Calculated properties

5-layer stack of WSe2 in AbA BcB CaC BcB CbC stacking, sites lettered from the bottom, anions in capitals by r2SCAN+rVV10 (remark: not checked against measurements) → binding energy per interface between layers 22.05 meV Å⁻², electrostatic potential step Δφ across the slab (vacuum above minus below) -48.0 mV, vertical 2D polarization (up is positive) -0.425 pC/m
a parallel bilayer of WS2 sliding from AbA BcB to AbA CaC stacking, at -2% biaxial strain, sites lettered from the bottom, anions in capitals by rev-vdW-DF2 (remark: not checked against measurements; sensitive to the choice of valence shells) → interlayer binding energy per unit area 22.63 meV Å⁻², sliding energy barrier 14.11 meV per unit cell, interlayer sliding barrier per unit area 1.688 meV Å⁻², theoretical shear strength for interlayer slip 477 MPa